First-principles data

formula & space group & case & functional & remark & result \\
\hline
the reaction Al(CH3)2(Cp)* → Al(CH3)2* + (Cp)* on Al/Cu-terminated η2-CuAl(001) (axes b < c < a) & - & - & harmonic transition-state theory on optB88-vdW//rev-vdW-DF2 & the same calculation in rev-vdW-DF2 missed its lab check on barriers & base-10 logarithm of the forward reaction rate constant in s⁻¹ at 200 °C 11.1; base-10 logarithm of the forward reaction rate constant in s⁻¹ at 300 °C 11.2; base-10 logarithm of the forward reaction rate constant in s⁻¹ at 400 °C 11.2; lg(k$_{rev}$/s⁻¹) at 300 °C, site-normalised, unit coverages 8.9; log10 of the reactive sticking probability at 300 °C 0.0 \\
rutile germanium dioxide & P4$_{2}$/mnm & $\mathrm{N_{O}}$-$\mathrm{Al_{Ge}}$, charge +1, spin 1/2, about C1 symmetry, nucleus: Ge with 5 O at 1.84 to 1.92 Å and 1 N at 1.94 Å, 1.94 Å from the atom with the most spin & r2SCAN on HSE06 geometries & this charge is never the stable one; the sign means little, as η is near 1 & ⁷³Ge quadrupolar coupling constant -23.2 MHz \\
NbB2 & P6/mmm & F trapped at a vacancy of Nb, F next to 1 B, host B displaced off the lattice sites, including the vacancy's formation, F taken from F2 gas, removed Nb referred to the pure element & PBEsol on rescaled r2SCAN geometries & not checked against measurements; the real crystal is probably full of vacancies, unlike this ideal one & energy of solution ΔE$_{sol}$ (ZPE not included) 1.79 eV; solution energy with zero-point vibrational energy (ZPVE) evaluated at the r2SCAN level 1.85 eV \\
layered hexagonal AlN co-doped with 16.7 cat% Zn and 16.7 cat% Zr, held flat & - & lattice-matched in plane to wurtzite (0001), biaxially strained by -3%, one SQS supercell (Al$_{32}$Zn$_{8}$Zr$_{8}$N$_{48}$) & HSE06 on r2SCAN+rVV10 geometries & not checked against measurements & relative energy with respect to the wurtzite film 505.0 meV per formula unit \\
Mo$_{3}$Al & Pm-3n & vacancy-assisted Ni migration, replacing molybdenum, with a molybdenum-site vacancy as its partner & optB86b-vdW on r2SCAN geometries & the same calculation in r2SCAN missed its lab check; an upper bound & extrinsic diffusion activation energy (fixed vacancy concentration) 2.29 eV \\
monoclinic HfO2 & P21/c & Lu on Hf's site next to Y on Hf's site, charge -1, spin 1/2, about C1 symmetry, nucleus: Hf with 7 O at 2.04 to 2.26 Å, 3.91 Å from the atom with the most spin & r2SCAN on HSE06 geometries & this charge is never the stable one; the isotropic part lacks core polarization & Hf-177 isotropic HFCC -3.76 MHz; dipolar ¹⁷⁷Hf hyperfine coupling constant T (A∥ = a$_{iso}$ + 2T) -0.07 MHz \\
ordered Hf$_{0.5}$Zr$_{0.5}$O$_{2}$ & Pc & $\mathrm{Ti_{Hf}}$-$\mathrm{Sc_{Hf}}$, polar orthorhombic phase, Hf and Zr in alternate (001) planes, charge 0, spin 1/2, about C1 symmetry, nucleus: Zr with 7 O at 2.03 to 2.26 Å, 3.16 Å from the atom with the most spin & hybrid DFT (HSE06) & hardly checked against measurements for such a metal; a lower, rearranged state exists; the isotropic part is numerically unsure by about 3 MHz; the isotropic part lacks core polarization & a$_{iso}$(⁹¹Zr) 1.85 MHz \\
InAlP$_{2}$ (P-4m2) containing 1.4×10²¹ Sn atoms/cm³ in place of 12.5% of the In atoms & - & ordered alloy supercell, periodic charge-neutral doping, pristine r2SCAN lattice constants, SOC not included & DFT (r2SCAN) & not checked against measurements & Sn local moment 0.01 Bohr magnetons; local magnetic moment on the neighbors of Sn 0.03 Bohr magnetons \\